First-principles data

| Compound | Space group | Case | Functional | Remark | Result |
|---|---|---|---|---|---|
| Hf9N24Ta2Zr13 | P31m | close pair | PBEsol | doubtful | pair interaction energy (negative = attractive) 0.084 eV |
| CuZnCr4S8 | I-4m2 | neutral S vacancy (next to 3 Cr and 1 Cu), 28-atom cell, from the pure elements | r²SCAN | - | formation energy 2.28 eV |
| NbW3Mo2 | P4/mmm | neutral Mo vacancy, 24-atom cell | optB88-vdW | - | electronic density of states near the Fermi level (within about 0.4 eV) 0.599 states/eV per atom |
| Ni3Sn-type InTi3 | - | Ca at the In position, 1 in 6 | HSE03 | - | electronic density of states near the Fermi level (within about 0.4 eV) 0.861 states/eV per atom |
| 1T-S2Ti | - | Ca at the Ti position, 1 in 9 | MS0 | doubtful: it includes the strain energy of another functional's geometry | energy of substitution 2.57 eV |
| Y4C2Te | R-3m | (11-20) surface, 9.2 Å film | vdW-DF3-opt1 | - | electronic density of states near the Fermi level (within about 0.2 eV) 0.517 states/eV per atom |
| N7V3Zr4 | R3m | - | MACE-MPA-0 (machine-learned potential) | - | elastic tensor component C44 119.7 GPa; Poisson's ratio (Hill) 0.302 |
| Ca6OS7V | I4mm | - | r²SCAN | doubtful: it includes the strain energy of another functional's geometry | formation energy per atom -2.22 eV per atom |
| H4MgSr | Cmc21 | - | sX-LDA | - | calculated minimum vertical band gap 3.734 eV |
| CrCu2GaO4 | C2/m | Cd at the Cu position, 1 in 8 | r²SCAN | - | cell length a 5.127 angstrom; b 2.977 angstrom; c 11.62 angstrom; mean distance between the dopant and its 2 nearest neighbours 2.112 angstrom; relative change in volume per atom 2.101 % |
| HgSnTe4Tl2 | I-42m | (100) facet, 8.4 Å film | WC | - | calculated band-gap energy 1.06 eV |
| N2SbU2 | I4/mmm | - | PBEsol+SOC | - | magnetic moment 0.48 μ_B/atom |